Simulation summary

the second transition state in the aqueous cleavage of the Si-O bond of Si(OH)3-OSiH3 (a cluster model of SiO2) by water (helped by NH3), 3 further explicit waters, etchant at 1 mol/L, associative path; at this point: Si-O breaks by B3LYP-D4/C-PCM → Si-O distance (bond to the leaving group) 2.301 Å, magnitude of the imaginary frequency 197 cm-1
third transition state in the aqueous cleavage of the Si-O bond of Si(OH)3-OB(OH)2 (a cluster model of borosilicate glass) by water (helped by H3PO4), 3 further explicit waters, etchant at 1 mol/L, associative path; at this point: Si-O breaks and H transfer by B3LYP-D4/C-PCM → Si-O distance (bond to the leaving group) 1.919 Å, magnitude of the imaginary frequency 538 cm-1